Calculated properties

r²SCAN predicts that an In atom (neighbours O at 2.02, 2.05, 2.12 and 2.22 Å; nearest metal Zn at 3.28 Å; 3.05 Å from the defect) at an O vacancy (charge +2; the missing O was bonded to 3 In and 1 Ga; nearest metals In at 2.1 Å, Ga at 2.3 Å, In at 2.5 Å, In at 3.0 Å and Ga at 3.3 Å) in non-crystalline InGaZnO4 (remark: such values missed their lab check, which had only other elements; a learned potential made the glass; includes a lasting rearrangement of the glass) has a quadrupole coupling C_Q of ¹¹⁵In of -242 MHz and a field-gradient asymmetry η of 0.52.